First-principles data

We ran SevenNet-0 (machine-learned potential) on MgZnO₂ (space group Cm) (biaxial ε∥ = +0.5%, (010) plane) and found that its total energy per atom referenced to zero strain is 0.335 meV per atom and its average in-plane stress (tensile positive) is 0.873 GPa. We ran rigid-ion Morse (force field) on B1 ZnO (under uniaxial strain of +1% in the [110] direction) and found that its total energy per atom referenced to zero strain is 0.802 meV per atom and its σ (uniaxial, tension positive) is 2.818 GPa. We ran RPBE on Li2HOI (space group Pnma) (+3.6% shear strain between [100] and [010]) and found that its total energy per atom referenced to zero strain is 0.391 meV per atom and its shear component of the stress tensor is 0.166 GPa. We ran rev-vdW-DF2 on AsCl₃ (space group P2₁2₁2₁) (-3% strain along [001], no Poisson relaxation) and found that its total energy per atom referenced to zero strain is 1.702 meV per atom and its σ (uniaxial, tension positive) is -0.648 GPa.